DFT results

r²SCAN+rVV10//rev-vdW-DF2 gives ZnF2 adsorbed on Rh(111) (remark: the same calculation in rev-vdW-DF2 missed its lab check on binding energies; some starts fell apart, so it may be short-lived; the slab's lower magnetic state isn't used) a harmonic free energy of adsorption at 10 Pa and 200 °C of -0.62 eV, a harmonic free energy of adsorption at 10 Pa and 300 °C of -0.41 eV and a harmonic free energy of adsorption at 10 Pa and 400 °C of -0.21 eV.

RPBE on rescaled rev-vdW-DF2 geometries predicts that one magnesium atom incorporated in MnP-type RhSi at the rhodium lattice site 0.5 Å below the (011) surface terminated by silicon (unit cell with b < a < c, Mg leaves the site during geometry optimization) (remark: the same calculation in rev-vdW-DF2 missed its lab check on pure metals) has a ΔE_sub (Mg from Mg(s), Rh to Rh(s)) of 1.34 eV and a ΔE_seg (this site minus the equivalent site at 3.3 Å depth) of -0.39 eV.

transition-state theory on HSE06-D3(BJ)//r²SCAN+rVV10 predicts that the reaction O-H* + O-ZrCl3* → (O)2ZrCl2* + HCl (later ligand exchange; following O-H* + ZrCl4 → O-ZrCl3* + HCl; the grafted Zr is bonded to one O and two OH of the surface) on hydroxylated alpha-Al2O3 (0001) surface with 15.3 bridging OH groups per square nanometre (cell cross-section 1.37 nm² parallel to the surface) (remark: r2SCAN+rVV10 missed its lab check on barriers; other bonds change too; the products lie above the transition state) has a log10 of the rate constant in s⁻¹ at 100 °C of -7.5, a log10 of the rate constant in s⁻¹ at 200 °C of -3.1, a log10 of the rate constant in s⁻¹ at 300 °C of -0.2 and a log10 of the rate constant in s⁻¹ at 400 °C of 1.8.

PBE0-D3(BJ) on r²SCAN+rVV10 geometries predicts that the reaction Hf-O + NH3 → Hf-NH2 + H-O of one molecule with one Hf-O bond in a-HfO2 (one bond selected for low TS and product energies, r = 1.92 Å, CN(attacked Hf) = 7 O, CN(leaving O) = 2 Hf, angle at the leaving atom 113°) (remark: a learned potential made the glass) has a computed supercell bandgap at the Γ point prior to insertion of the molecule of 6.44 eV and a computed zone-centre energy gap of the cell before the neighbouring molecule reacts of 6.43 eV.